Calculations on Y4Te3I in Cmmm (start: r²SCAN) with G₀W₀@r2SCAN yield a G0W0 electron lifetime at 2 eV of 3.0 fs, an electron inelastic mean free path λ at 2 eV in the G0W0 approximation of 0.9 nm, a quasihole lifetime at 2 eV from one-shot GW of 1.8 fs, a G0W0 hole inelastic mean free path at 2 eV of 1.0 nm and an electron inelastic mean free path λ at 5 eV in the G0W0 approximation of 0.4 nm.
With G₀W₀@r2SCAN, we obtain for In4As3Te in I-42m, tetragonal a G0W0 electron lifetime at 2 eV of 3.5 fs, an electron inelastic mean free path λ at 2 eV in the G0W0 approximation of 2.6 nm, an electron inelastic mean free path λ at 5 eV in the G0W0 approximation of 1.4 nm, a quasihole lifetime at 2 eV from one-shot GW of 16.0 fs and a G0W0 hole inelastic mean free path at 2 eV of 6.5 nm.
With G₀W₀@r2SCAN, we obtain for ordered In0.8Ga0.2 in I4/m, tetragonal (start: r²SCAN) a G0W0 electron lifetime at 2 eV of 16.4 fs, an electron inelastic mean free path λ at 2 eV in the G0W0 approximation of 25.8 nm, a quasihole lifetime at 2 eV from one-shot GW of 10.5 fs, a G0W0 hole inelastic mean free path at 2 eV of 13.5 nm and an electron inelastic mean free path λ at 5 eV in the G0W0 approximation of 3.7 nm.
Calculations on CuTe3 in Im-3m, cubic with G₀W₀@r2SCAN yield a G0W0 electron lifetime at 2 eV of 8.5 fs, an electron inelastic mean free path λ at 2 eV in the G0W0 approximation of 10.5 nm, an electron inelastic mean free path λ at 5 eV in the G0W0 approximation of 3.8 nm, a quasihole lifetime at 2 eV from one-shot GW of 3.3 fs and a G0W0 hole inelastic mean free path at 2 eV of 0.6 nm.
Calculations on Rh2S in Fm-3m with G₀W₀@r2SCAN yield a G0W0 electron lifetime at 2 eV of 5.6 fs, an electron inelastic mean free path λ at 2 eV in the G0W0 approximation of 3.2 nm, an electron inelastic mean free path λ at 5 eV in the G0W0 approximation of 1.6 nm, a quasihole lifetime at 2 eV from one-shot GW of 6.1 fs and a G0W0 hole inelastic mean free path at 2 eV of 2.5 nm.
Calculations on Te4I in R-3m, rhombohedral (start: r²SCAN) with G₀W₀@r2SCAN yield a G0W0 electron lifetime at 2 eV of 3.6 fs, an electron inelastic mean free path λ at 2 eV in the G0W0 approximation of 2.0 nm, a quasihole lifetime at 2 eV from one-shot GW of 4.7 fs, a G0W0 hole inelastic mean free path at 2 eV of 4.2 nm and an electron inelastic mean free path λ at 5 eV in the G0W0 approximation of 4.0 nm.
Calculations on Cu2Ag2Sn in R-3m, rhombohedral with G₀W₀@r2SCAN yield a G0W0 electron lifetime at 2 eV of 21.9 fs, an electron inelastic mean free path λ at 2 eV in the G0W0 approximation of 19.7 nm, an electron inelastic mean free path λ at 5 eV in the G0W0 approximation of 4.4 nm, a quasihole lifetime at 2 eV from one-shot GW of 24.1 fs and a G0W0 hole inelastic mean free path at 2 eV of 11.4 nm.
With G₀W₀@r2SCAN, we obtain for Ti6C2N in P4_2/mnm, tetragonal a G0W0 electron lifetime at 2 eV of 5.1 fs, an electron inelastic mean free path λ at 2 eV in the G0W0 approximation of 0.9 nm, an electron inelastic mean free path λ at 5 eV in the G0W0 approximation of 0.2 nm, a quasihole lifetime at 2 eV from one-shot GW of 3.4 fs and a G0W0 hole inelastic mean free path at 2 eV of 1.1 nm.
With G₀W₀@r2SCAN, we obtain for GaAl2C in P-3m1 a G0W0 electron lifetime at 2 eV of 9.7 fs, an electron inelastic mean free path λ at 2 eV in the G0W0 approximation of 8.0 nm, an electron inelastic mean free path λ at 5 eV in the G0W0 approximation of 2.1 nm, a quasihole lifetime at 2 eV from one-shot GW of 18.3 fs and a G0W0 hole inelastic mean free path at 2 eV of 7.9 nm.
With G₀W₀@r2SCAN, we obtain for V2SiAs in P-6m2, hexagonal (start: r²SCAN) a G0W0 electron lifetime at 2 eV of 3.4 fs, an electron inelastic mean free path λ at 2 eV in the G0W0 approximation of 1.2 nm, a quasihole lifetime at 2 eV from one-shot GW of 4.1 fs, a G0W0 hole inelastic mean free path at 2 eV of 2.1 nm and an electron inelastic mean free path λ at 5 eV in the G0W0 approximation of 0.7 nm.
With G₀W₀@r2SCAN, we obtain for HgCd2 in I4/mmm, tetragonal a G0W0 electron lifetime at 2 eV of 15.3 fs, an electron inelastic mean free path λ at 2 eV in the G0W0 approximation of 23.0 nm, an electron inelastic mean free path λ at 5 eV in the G0W0 approximation of 5.1 nm, a quasihole lifetime at 2 eV from one-shot GW of 10.8 fs and a G0W0 hole inelastic mean free path at 2 eV of 13.2 nm.
With G₀W₀@r2SCAN, we obtain for Cu5Te4 in P4mm, tetragonal (start: r²SCAN) a G0W0 electron lifetime at 2 eV of 13.3 fs, an electron inelastic mean free path λ at 2 eV in the G0W0 approximation of 9.9 nm, a quasihole lifetime at 2 eV from one-shot GW of 4.7 fs, a G0W0 hole inelastic mean free path at 2 eV of 0.7 nm and an electron inelastic mean free path λ at 5 eV in the G0W0 approximation of 1.6 nm.